Crystal & Space group & System & Theory & Remark & Result \\
\hline
Zr5Ti7O24 & No. 7 & - & r²SCAN+rVV10 & - & calculated density 5.10 g cm⁻³; formation energy with respect to competing phases 11 meV atom⁻¹; cohesive energy per atom 7.23 eV per atom \\
CaNd5In3 & No. 189 & (10-10) surface & r²SCAN & - & adsorption energy of the undissociated H2 molecule with the r²SCAN meta-GGA -0.19 eV \\
Bi3InO6 & No. 148 & - & r²SCAN & - & mean atomic volume 16.6 Å³ per atom \\
CuGaTeSe & No. 24 & Pt-for-Cu substitution & the study of a defect (r²SCAN+rVV10, along one configuration coordinate) & - & FWHM of the defect emission band at 300 K 0.16 eV \\
HoPd5Si & No. 123 & (1 1 1) surface & r²SCAN & - & surface energy σ 1.75 J/m2 \\
InSnTe & No. 166 & - & r²SCAN+rVV10 & - & formation energy -0.28 eV per atom \\
MgBe2Se3 & No. 36 & (1 0 0) surface & r²SCAN+rVV10 & - & semilocal electron affinity χ = E_vac − E_C 2.53 eV; semilocal IP 6.49 eV \\
Cu2ZnGeTe2S2 & C2 & (31-1) surface & r²SCAN & may be polar & surface energy σ 0.43 J/m2 \\